Simulation summary

tetragonal C2La (at 4 GPa) was studied in PBEsol, where its change in volume equals -3.663 %.
Au2Al3Ga (space group Pn-3m) was studied in PBEsol, where its longitudinal speed of sound in a polycrystal equals 4.407 km/s, its transverse speed of sound in a polycrystal equals 2.142 km/s and its elastic Debye temperature equals 273.0 K.
GaRe3 (space group Pm-3n) was studied in PET-OMAD-S (machine-learned potential), where its shear modulus (Hill average) equals 78.31 GPa, its Young's modulus (Hill average) equals 215.7 GPa, its elastic constant C11 equals 503.6 GPa, its elastic constant C12 equals 187.4 GPa, its elastic constant C44 equals 46.88 GPa and its Poisson's ratio (Hill average) equals 0.377.
zinc-blende BP (space group F-43m) (+1.5% biaxial strain in the (001) plane) was studied in GFN1-xTB (tight binding), where its energy relative to the unstrained cell equals 5.562 meV/atom and its mean in-plane stress, positive in tension equals 4.859 GPa.
Within PET-OMAD-S (machine-learned potential), Al3RhRu2 (space group P-3m1) is found to have a volume of 13.1 Å³ per atom.
NNaOSi (space group R3m) was studied in LAK, where its formation energy equals -0.71 eV per atom.
Within PBEsol on HSE06 bands + SOC, B2NP (space group P3m1) (+1.8% shear strain between [11-20] and [1-100]) (remark: doubtful) is found to have an electron mobility at 300 K (mean over directions) of 457.6 cm²/(V s) and a hole mobility at 300 K (mean over directions) of 596.6 cm²/(V s).
AlGa2P2Sb (space group I-4m2) was studied in PBEsol, where its lattice constant a equals 4.018 Å, its lattice constant c equals 16.94 Å, its density equals 4.252 g/cm³ and its mean distance to the nearest neighbour equals 2.427 Å.